Calculated properties

Formula	Symmetry	Case	Method	Remark	ΔE (true interstitial − most stable form, on a host atom's site) [eV]
Ta4N5	I4/m	Sb migration by the interstitial mechanism	optB86b-vdW on r2SCAN geometries	not checked against measurements; a lower, disordered structure isn't counted	0.82